DFT results

compound, space group, system, functional, result
As2GaIn2Sb, "P3m1, No. 156", "neutral Sb antisite on the Ga site (Sb_Ga) (next to 3 As and 1 Sb), 36-site supercell, all Δμ = 0 relative to the elemental phases", MACE-MPA-0 (machine-learned potential), ΔE_f 0.89 eV
alpha-sodium aluminate, -, "(11-20)-oriented surface, 4.3 Å thick", PBEsol+D3(BJ), electron affinity (EA) 2.29 eV
BrIn2P, "Pmn21, No. 31", -, PBE+D3(BJ), frequency of the lowest Γ-point optical mode (negative values denote imaginary frequencies) 21.74 cm-1
zincblende GeSn, -, "(110)-oriented surface, d_slab = 10.8 Å, hydrogen termination", GGA-PBEsol, "distance between the slab's top and bottom atomic planes, not counting H 8.557 Å; minimum pair distance r_min (H atoms omitted) 2.622 Å"